* Nb9Ti4Hf3Ge8C12 (R3m, rhombohedral): r²SCAN calculated band gap 0.00 eV
* CdV2O4(OH)2 (Pnma): r2SCAN+U calculated least direct gap 1.14 eV
* Pd2Ba3Te (Cmmm, orthorhombic): r2SCAN+rVV10 shear modulus 14 GPa, Young's modulus 35 GPa
* Pt4Cs (P63/mmc, hexagonal): r²SCAN magnetic moment 0.00 μB per atom
* Cs2ZnInBi2 (P3m1): r2SCAN+rVV10 volume 40.6 Å³ per atom
* Ga2CuLiO4 (P21, monoclinic): HSE calculated band gap 1.51 eV
* Sn3Ca4Te7 (R-3m, rhombohedral): r2SCAN+rVV10 volume 32.0 Å³ per atom
* ordered K0.75Na0.25LaO2 (Pmm2, orthorhombic), He interstitial (He(i)): r²SCAN change of the cell's net moment with one He atom added 0.00 μB